Computed values

1. amorphous W<sub>0.5</sub>Ir<sub>0.1</sub>B<sub>0.4</sub>: r²SCAN (remark: a learned potential made the glass) Kubo–Greenwood electrical resistivity at room temperature 184 μΩ cm
2. amorphous Ta<sub>65</sub>Ni<sub>35</sub>: r²SCAN (remark: a learned potential made the glass) Kubo–Greenwood electrical resistivity at room temperature 159 μΩ cm
3. amorphous Zr<sub>50</sub>Mo<sub>38</sub>N<sub>12</sub>: r²SCAN (remark: a learned potential made the glass; some cells are partly ordered) Kubo–Greenwood electrical resistivity at room temperature 157 μΩ cm
4. amorphous Ca<sub>68</sub>Ti<sub>20</sub>Mg<sub>12</sub>: r²SCAN (remark: a learned potential made the glass; the alloy has partly unmixed) Kubo–Greenwood electrical resistivity at room temperature 102 μΩ cm
5. amorphous Ni<sub>51</sub>Cu<sub>30</sub>P<sub>19</sub>: r²SCAN (remark: a learned potential made the glass) Kubo–Greenwood electrical resistivity at room temperature 135 μΩ cm
6. amorphous Ni<sub>65</sub>Ti<sub>35</sub>: r²SCAN (remark: a learned potential made the glass; some cells are partly ordered) Kubo–Greenwood electrical resistivity at room temperature 188 μΩ cm
7. amorphous Mo<sub>57</sub>W<sub>43</sub>: r²SCAN (remark: a learned potential made the glass; some cells are partly ordered) Kubo–Greenwood electrical resistivity at room temperature 114 μΩ cm
8. amorphous Zr51B20Si15P14: r²SCAN (remark: a learned potential made the glass) Kubo–Greenwood electrical resistivity at room temperature 228 μΩ cm
9. amorphous Ni<sub>44</sub>Au<sub>31</sub>B<sub>18</sub>P<sub>7</sub>: r²SCAN (remark: a learned potential made the glass) Kubo–Greenwood electrical resistivity at room temperature 142 μΩ cm
10. amorphous W<sub>0.5</sub>Ir<sub>0.4</sub>Ta<sub>0.1</sub>: r²SCAN (remark: a learned potential made the glass) Kubo–Greenwood electrical resistivity at room temperature 164 μΩ cm
11. amorphous Zr<sub>62</sub>Cu<sub>38</sub>: r²SCAN (remark: a learned potential made the glass) Kubo–Greenwood electrical resistivity at room temperature 163 μΩ cm
12. amorphous Ta<sub>0.7</sub>C<sub>0.3</sub>: r²SCAN (remark: a learned potential made the glass) Kubo–Greenwood electrical resistivity at room temperature 192 μΩ cm
13. amorphous Ni<sub>50</sub>Ti<sub>28</sub>N<sub>22</sub>: r²SCAN (remark: a learned potential made the glass; the alloy has partly unmixed; some cells are partly ordered) Kubo–Greenwood electrical resistivity at room temperature 204 μΩ cm
14. amorphous W<sub>52</sub>Zr<sub>48</sub>: r²SCAN (remark: a learned potential made the glass) Kubo–Greenwood electrical resistivity at room temperature 151 μΩ cm
15. amorphous Ni<sub>59</sub>Zr<sub>34</sub>Cu<sub>7</sub>: r²SCAN (remark: a learned potential made the glass) Kubo–Greenwood electrical resistivity at room temperature 169 μΩ cm
16. amorphous W80Si20: r²SCAN (remark: a learned potential made the glass) Kubo–Greenwood electrical resistivity at room temperature 163 μΩ cm